First-principles data

## cobalt substituting for silicon at the B20 CoSi(001)–O-terminated α-quartz SiO2(0001) coincidence interface, one antisite atom per 1.54 nm², 8:7 coincidence of surface cells, 0° rotation, SiO2 strained by 2.9% and 1.8%
r²SCAN results
remark: not checked against measurements; an idealized interface, with no sites tried inside the SiO2; the partner has distorted; the host has moments that may be an artifact; the interface was relaxed in a higher electronic state; the conductor would break within itself first; the fracture surfaces are metastable; the bare oxygen-rich face may have a lower form
surface segregation energy E_seg^surf relative to the antisite in bulk CoSi, antisite on the CoSi fracture surface (negative if bound): -1.27 eV

## Cl on the Si site at the coincidence interface between B20 CoSi(001) and Ti-terminated TiN(111), areal solute density 1/1.15 nm⁻², commensurate 6:15 surface cells, θ = 0°, ε(TiN) = 1.5%, -2.4%
r²SCAN results
remark: not checked against measurements; an idealized interface, with no sites tried inside the TiN; may not be fully relaxed; the host has moments that may be an artifact; the interface was relaxed in a higher electronic state; the conductor would break within itself first
bulk-to-surface segregation energy (substitutional in CoSi to the TiN fracture face, negative when the surface is preferred): -6.36 eV